Task: estimate the ωB97X-D3(BJ) result for an intermediate complex in the ligand exchange IrCl3 + SiH2Cl2 → IrHCl2 + SiHCl3 in the gas phase (triplet, whose only reacting bonds are the old Ir-Cl and the new Ir-H).
Answer: Ir–Cl separation for the bond that undergoes scission in the reaction 2.22 Å, Mayer bond order of the Ir–Cl bond broken in the reaction 1.01, Si–H separation for the bond that undergoes scission in the reaction 1.97 Å, Mayer bond order of the Si–H bond broken in the reaction 0.27, Ir-H bond distance (bond that forms during the reaction) 1.61 Å and Ir–H Mayer BO (bond made in the reaction) 0.64